Calculated properties

crystal, system, theory, remark, result
Si–H bond-breaking reaction of the model silicon cluster Si(SiH₃)₂F-H with OH⁻ in water, "associative pathway, 3 additional explicit waters, etchant concentration 1 mol/L", r2SCAN-D4/SMD//B3LYP-D4, this method missed its lab check, "maximum Gibbs energy rise from the reactants or any minimum to a later transition state at 25 °C 33.2 kJ/mol; log10 k (Eyring, per bond, k in s⁻¹, 25 °C, 1 M etchant) 7.0"
aqueous cleavage of the Ti-N bond of Ti(OH)3-NHTi(OH)3 (a cluster model of the oxidised surface of a nitride of Ti) by two HF, "3 additional explicit water molecules, 1 M preassociated etchant, incoming ligand binds to the metal first", ωB97M-V/SMD//B3LYP-D4, "this method missed its lab check; rough, as its top isn't a saddle; the metal has fewer neighbors than in many solids, so may react far more easily than its film; the metal may hold too few waters; ωB97M-V's barriers on metals are below measured ones; forms with a further bridge, which can be much lower, were left out", maximum Gibbs energy rise from the reactants or any minimum to a later transition state at 25 °C 41.3 kJ/mol; log10 of the Eyring rate constant per bond (s⁻¹) at 25 °C and 1 M preassociated etchant 5.6
oxidation of the Si-Si bond in the silicon cluster model SiH(SiH₃)₂-SiH₃ by aqueous H₂O₂/HF, stepwise oxidation by 1 molar preassociated etchant with 3 added explicit waters, PBE0-D3(BJ)/SMD//B3LYP-D4, this method missed its lab check, maximum Gibbs energy rise from the reactants or any minimum to a later transition state at 25 °C 112.4 kJ/mol; log10 of the Eyring rate constant per bond (s⁻¹) at 25 °C and 1 M preassociated etchant -6.9
Ge-Ge bond-breaking attack of HF₂⁻(aq) on the Ge(OH)₃-GeH₃ cluster model of germanium, "associative pathway, 3 additional explicit waters, etchant concentration 1 mol/L", ωB97M-V/C-PCM//B3LYP-D4, this method missed its lab check; ωB97M-V's barriers for Ge and SiGe are far above those from measured etch rates, "maximum Gibbs energy rise from the reactants or any minimum to a later transition state at 25 °C 125.8 kJ/mol; log10 k (Eyring, per bond, k in s⁻¹, 25 °C, 1 M etchant) -9.2"
"aqueous cleavage of the Si-O bond of Si(CH3)-O at a corner of the cage Si4O6, whose other corners bear H (a cluster model of a low-k organosilicate) by F⁻", "associative pathway, 3 additional explicit waters, etchant concentration 1 mol/L", ωB97M-V/SMD//B3LYP-D4, this method missed its lab check, "maximum Gibbs energy rise from the reactants or any minimum to a later transition state at 25 °C 42.0 kJ/mol; log10 k (Eyring, per bond, k in s⁻¹, 25 °C, 1 M etchant) 5.4; dilute-limit log k at 25 °C (k = second-order Eyring rate constant per bond in M⁻¹ s⁻¹) 5.4"
HF₂⁻-induced splitting of Si(OSiH₃)(OH)₂-OH (SiO₂ model cluster) at its Si–O bond under aqueous conditions, "associative pathway, 3 additional explicit waters, etchant concentration 1 mol/L", DLPNO-CCSD(T)/CBS//B3LYP-D4 plus ωB97M-V/SMD solvation, this method missed its lab check, "maximum Gibbs energy rise from the reactants or any minimum to a later transition state at 25 °C 56.0 kJ/mol; log10 k (Eyring, per bond, k in s⁻¹, 25 °C, 1 M etchant) 3.0"
aqueous cleavage of the Si-O bond of Si(CH3)3-OSi(OH)3 (a cluster model of a silylated oxide or low-k film) by water (helped by HF), "3 additional explicit water molecules, 1 M etchant, direct pathway without adduct formation", ωB97M-V/SMD//B3LYP-D4, this method missed its lab check, "maximum Gibbs energy rise from the reactants or any minimum to a later transition state at 25 °C 103.8 kJ/mol; log10 k (Eyring, per bond, k in s⁻¹, 25 °C, 1 M etchant) -5.4; dilute-limit log k at 25 °C (k = second-order Eyring rate constant per bond in M⁻¹ s⁻¹) -5.4"
aqueous cleavage of the Si-O bond of Si(OH)2-O in the ring Si(OH)2O(SiH2O)4 (a cluster model of SiO2) by HF, "associative pathway, 3 additional explicit waters, etchant concentration 1 mol/L", r2SCAN-D4/SMD//B3LYP-D4, this method missed its lab check, "maximum Gibbs energy rise from the reactants or any minimum to a later transition state at 25 °C 42.4 kJ/mol; log10 k (Eyring, per bond, k in s⁻¹, 25 °C, 1 M etchant) 5.4"
aqueous cleavage of the Si-H bond of Si(SiH3)(NH2)(OH)-H (a cluster model of silicon with nitrogen) by water, "associative pathway in pure water, 3 extra explicit H2O", PBE0-D3(BJ)/SMD//B3LYP-D4, "this method missed its lab check; probably overstates the barrier, as another protonated group would leave first", maximum Gibbs energy rise from the reactants or any minimum to a later transition state at 25 °C 75.0 kJ/mol; common logarithm of the transition-state theory (TST) rate per bond per second in pure water at 25 °C -0.4
aqueous oxidation of the Si-Si bond of SiH3-SiH3 (a cluster model of silicon) by H2O2 with F⁻, stepwise oxidation by 1 molar preassociated etchant with 3 added explicit waters, LC-ωPBE-D3(BJ)/SMD//B3LYP-D4, this method missed its lab check, maximum Gibbs energy rise from the reactants or any minimum to a later transition state at 25 °C 124.9 kJ/mol; log10 of the Eyring rate constant per bond (s⁻¹) at 25 °C and 1 M preassociated etchant -9.1
aqueous oxidation of the Si-H bond of Si(SiH3)(NH2)(OH)-H (a cluster model of silicon with nitrogen) by H2O2, "reactants plus 3 explicit H2O, etchant conc. 1 M, multistep oxidative route", PBE0-D3(BJ)/SMD//B3LYP-D4, "this method missed its lab check; probably overstates the barrier, as another protonated group would leave first", "maximum Gibbs energy rise from the reactants or any minimum to a later transition state at 25 °C 68.4 kJ/mol; log10 k (Eyring, per bond, k in s⁻¹, 25 °C, 1 M etchant) 0.8"
Si–C bond scission by water in the low-k SiOCH cluster model Si(OSiH₃)(OH)₂–CH₃ under aqueous conditions, "3 further explicit waters, in pure water, a second alternative to the lowest path found, dissociative path", ωB97M-V/C-PCM//B3LYP-D4, "this method missed its lab check; rough, as a constrained structure stands in for a saddle", maximum Gibbs energy rise from the reactants or any minimum to a later transition state at 25 °C 219.3 kJ/mol
OH⁻-induced splitting of Si(NH₂)₃-NHBH₂ (SiBN model cluster) at its Si–N bond under aqueous conditions, "associative pathway, 3 additional explicit waters, etchant concentration 1 mol/L", DLPNO-CCSD(T)/CBS//B3LYP-D4 plus ωB97M-V/SMD solvation, this method missed its lab check; ωB97M-V's Si-N barriers are far below those from measured etch rates, "maximum Gibbs energy rise from the reactants or any minimum to a later transition state at 25 °C 72.0 kJ/mol; log10 k (Eyring, per bond, k in s⁻¹, 25 °C, 1 M etchant) 0.2"
hydrolysis of the Si–N bond in the silicon nitride cluster model Si(NHSiH₃)₃-NH₂ by water in aqueous solution, "associative pathway in pure water, 3 extra explicit H2O", PBE0-D3(BJ)/SMD//B3LYP-D4, this method missed its lab check; ωB97M-V's Si-N barriers are far below those from measured etch rates, maximum Gibbs energy rise from the reactants or any minimum to a later transition state at 25 °C 80.9 kJ/mol; common logarithm of the transition-state theory (TST) rate per bond per second in pure water at 25 °C -1.4
the aqueous cleavage of the Si-N bond of Si(NH2)2-NH in the ring Si(NH2)2NH(SiH2NH)3 (a cluster model of silicon nitride) by HF, "3 further explicit waters, etchant at 1 mol/L, an alternative to the lowest path found, associative path", ωB97M-V/C-PCM//B3LYP-D4, this method missed its lab check; ωB97M-V's Si-N barriers are far below those from measured etch rates, maximum Gibbs energy rise from the reactants or any minimum to a later transition state at 25 °C 62.0 kJ/mol
aqueous cleavage of the Si-B bond of SiH2(OH)-BH3⁻ (a cluster model of boron-doped silicon) by HF, "3 additional explicit water molecules, 1 M etchant, direct pathway without adduct formation", LC-ωPBE-D3(BJ)/SMD//B3LYP-D4, this method missed its lab check, "maximum Gibbs energy rise from the reactants or any minimum to a later transition state at 25 °C 75.5 kJ/mol; log10 k (Eyring, per bond, k in s⁻¹, 25 °C, 1 M etchant) -0.4"
F⁻-induced scission of the Ge-H bond of GeH(GeH₃)₂-H (a Ge model cluster) in water, "4 additional explicit water molecules, 1 M etchant, direct pathway without adduct formation", PBE0-D3(BJ)/SMD//B3LYP-D4, this method missed its lab check; ωB97M-V's barriers for Ge and SiGe are far above those from measured etch rates, "maximum Gibbs energy rise from the reactants or any minimum to a later transition state at 25 °C 161.7 kJ/mol; log10 k (Eyring, per bond, k in s⁻¹, 25 °C, 1 M etchant) -15.5"
the aqueous cleavage of the Y-O bond of YF2(H2O)-OY(OH)2(H2O) (a cluster model of Y2O3) by H2O2 (keeping its O-O bond), "3 further explicit waters, etchant at 1 mol/L, a path on which the metal first binds the new group", ωB97M-V/C-PCM//B3LYP-D4, "this method missed its lab check; the metal has fewer neighbors than in many solids, so may react far more easily than its film; the metal may hold too few waters; ωB97M-V's barriers on metals are below measured ones; forms with a further bridge, which can be much lower, were left out", "maximum Gibbs energy rise from the reactants or any minimum to a later transition state at 25 °C 55.8 kJ/mol; log10 k (Eyring, per bond, k in s⁻¹, 25 °C, 1 M etchant) 3.0"
Ge–O bond cleavage in Ge(OH)₂F-OSiH₃ (a cluster model of SiGe oxide) by aqueous HF₂⁻, "associative pathway, 3 additional explicit waters, etchant concentration 1 mol/L", LC-ωPBE-D3(BJ)/SMD//B3LYP-D4, this method missed its lab check, "maximum Gibbs energy rise from the reactants or any minimum to a later transition state at 25 °C 33.6 kJ/mol; log10 k (Eyring, per bond, k in s⁻¹, 25 °C, 1 M etchant) 6.9"
HF₂⁻-induced splitting of In(OH)₂(H₂O)-PH₂ (InP model cluster) at its In–P bond under aqueous conditions, "3 additional explicit waters, etchant concentration 1 mol/L, via initial coordination of the entering group to the metal", ωB97M-V/SMD//B3LYP-D4, "this method missed its lab check; the metal has fewer neighbors than in many solids, so may react far more easily than its film; the metal may hold too few waters; ωB97M-V's barriers on metals are below measured ones", "Gibbs energy of activation at 25 °C taken as the largest increase from the reactants or any preceding minimum on or off the reaction path 79.3 kJ/mol; log10 k (Eyring, per bond, k in s⁻¹, 25 °C, 1 M etchant) -1.1"
reaction of H₂O₂ with Si(OSiH₃)₃–OH (model compound for SiO₂) in water that cleaves the Si–O linkage but not the reagent's O–O bond, "associative pathway, 3 additional explicit waters, etchant concentration 1 mol/L", PBE0-D3(BJ)/SMD//B3LYP-D4, this method missed its lab check, "maximum Gibbs energy rise from the reactants or any minimum to a later transition state at 25 °C 84.0 kJ/mol; log10 k (Eyring, per bond, k in s⁻¹, 25 °C, 1 M etchant) -1.9"
Ge-H cleavage reaction between the HF₂⁻ anion and SiGe in aqueous media (cluster model: Ge(GeH₃)₂(SiH₃)-H), "3 additional explicit water molecules, 1 M etchant, direct pathway without adduct formation", ωB97M-V/SMD//B3LYP-D4, this method missed its lab check; ωB97M-V's barriers for Ge and SiGe are far above those from measured etch rates, "maximum Gibbs energy rise from the reactants or any minimum to a later transition state at 25 °C 134.3 kJ/mol; log10 k (Eyring, per bond, k in s⁻¹, 25 °C, 1 M etchant) -10.7; dilute-limit log k at 25 °C (k = second-order Eyring rate constant per bond in M⁻¹ s⁻¹) -10.7"
aqueous cleavage of the Si-O bond of Si(OH)2-O in the ring Si(OH)2O(Si(OH)2O)2 (a cluster model of strained SiO2) by water, "neat H₂O, 3 added explicit H₂O, associative route other than the lowest-lying one located", ωB97M-V/SMD//B3LYP-D4, this method missed its lab check, maximum Gibbs energy rise from the reactants or any minimum to a later transition state at 25 °C 103.2 kJ/mol
cleavage of the Ge–O bond by HCl in water for the GeH₂(SiH₃)-OH cluster model of SiGe, "3 additional explicit water molecules, 1 M preassociated etchant, associative pathway", r2SCAN-D4/SMD//B3LYP-D4, this method missed its lab check, maximum Gibbs energy rise from the reactants or any minimum to a later transition state at 25 °C 23.1 kJ/mol; log10 of the Eyring rate constant per bond (s⁻¹) at 25 °C and 1 M preassociated etchant 8.8
HF₂⁻-induced splitting of Si(GeH₃)(OH)₂-GeH₃ (SiGe model cluster) at its Si–Ge bond under aqueous conditions, "no further explicit waters, etchant at 1 mol/L, associative path", r2SCAN-D4/SMD//B3LYP-D4, "this method missed its lab check; with so few waters the separated reactants lie too high, so the etchant seems too reactive; ωB97M-V's barriers for Ge and SiGe are far above those from measured etch rates", "maximum Gibbs energy rise from the reactants or any minimum to a later transition state at 25 °C 43.1 kJ/mol; log10 k (Eyring, per bond, k in s⁻¹, 25 °C, 1 M etchant) 5.2"
the aqueous cleavage of the Si-O bond of Si(OH)F2-OSiH3 (a cluster model of SiO2) by HF2⁻ with NH4⁺, "3 further explicit waters, etchant at 1 mol/L, its parts already together, associative path", ωB97M-V/C-PCM//B3LYP-D4, this method missed its lab check, maximum Gibbs energy rise from the reactants or any minimum to a later transition state at 25 °C 42.0 kJ/mol; log10 of the Eyring rate constant per bond (s⁻¹) at 25 °C and 1 M preassociated etchant 5.4
cleavage of the Si–O bond by HF in water for the Si(OH)₃-OSiH₃ cluster model of SiO₂, "associative pathway, 6 additional explicit waters, etchant concentration 1 mol/L", LC-ωPBE-D3(BJ)/SMD//B3LYP-D4, this method missed its lab check, "maximum Gibbs energy rise from the reactants or any minimum to a later transition state at 25 °C 63.4 kJ/mol; log10 k (Eyring, per bond, k in s⁻¹, 25 °C, 1 M etchant) 1.7"
Ge-Ge bond-breaking attack of HF₂⁻(aq) on the GeH(GeH₃)(OH)-GeH₃ cluster model of germanium, "3 additional explicit water molecules, 1 M etchant, direct pathway without adduct formation", ωB97M-V/C-PCM//B3LYP-D4, this method missed its lab check; ωB97M-V's barriers for Ge and SiGe are far above those from measured etch rates, "maximum Gibbs energy rise from the reactants or any minimum to a later transition state at 25 °C 121.1 kJ/mol; log10 k (Eyring, per bond, k in s⁻¹, 25 °C, 1 M etchant) -8.4"
the aqueous cleavage of the Si-N bond of Si(NHSiH3)(NH2)2-NH2 (a cluster model of silicon nitride) by water (helped by H3PO4), "3 further explicit waters, etchant at 1 mol/L, associative path", r2SCAN-D4/SMD//B3LYP-D4, this method missed its lab check; ωB97M-V's Si-N barriers are far below those from measured etch rates, "maximum Gibbs energy rise from the reactants or any minimum to a later transition state at 25 °C 28.8 kJ/mol; log10 k (Eyring, per bond, k in s⁻¹, 25 °C, 1 M etchant) 7.8"
aqueous Si–Sn oxidation reaction between H₂O₂ and the SiF₃–SnH₃ molecular cluster model of SiGeSn, "reactants plus 3 explicit H2O, etchant conc. 1 M, multistep oxidative route", LC-ωPBE-D3(BJ)/SMD//B3LYP-D4, this method missed its lab check, "maximum Gibbs energy rise from the reactants or any minimum to a later transition state at 25 °C 76.2 kJ/mol; log10 k (Eyring, per bond, k in s⁻¹, 25 °C, 1 M etchant) -0.6"
the aqueous cleavage of the Si-O bond of Si(CH2SiH3)(OH)2-OSiH3 (a cluster model of a low-k film or a silane's monolayer) by H3PO4, "3 further explicit waters, etchant at 1 mol/L, associative path", r2SCAN-D4/SMD//B3LYP-D4, this method missed its lab check, "maximum Gibbs energy rise from the reactants or any minimum to a later transition state at 25 °C 73.7 kJ/mol; log10 k (Eyring, per bond, k in s⁻¹, 25 °C, 1 M etchant) -0.1"
reaction in which HF in water splits the Si–N bond of Si(NH₂)-NH at one vertex of a Si₄(NH)₆ cage mimicking silicon nitride (all other vertices bearing H), "3 extra explicit H2O, [etchant] = 1 M, associative alternative to the lowest pathway found", ωB97M-V/C-PCM//B3LYP-D4, this method missed its lab check; ωB97M-V's Si-N barriers are far below those from measured etch rates, maximum Gibbs energy rise from the reactants or any minimum to a later transition state at 25 °C 30.5 kJ/mol